First-principles data

formula & space group & system & method & remark & result \\
\hline
Cu2ZnSiSe2S2 & C2 & Al on Si's site, in the growth that favours it most & r²SCAN with HSE06 band edges & - & E_f(q = 0, EF = E_VBM) 1.07 eV; E_f(q = -1, EF = E_VBM) 1.19 eV \\
TaLi5O5 & C2/m & carbon substitutional on oxygen, 2d (0, 0.5, 0.5), growth limit minimizing the defect's ΔHf & r²SCAN with HSE06 band edges & further charges may be stable & formation energy with the Fermi level at midgap 3.72 eV \\